Simulation summary

| crystal | symmetry | functional | cell volume per atom [Å³ per atom] |
|---|---|---|---|
| SnHg₃Mg₄S₆Te₂ | I4mm | PET-OMat-S (machine-learned potential) | 24.1 |
| Cd₂ZnTe₃ | Cc | hybrid DFT (HSE06) | 33.1 |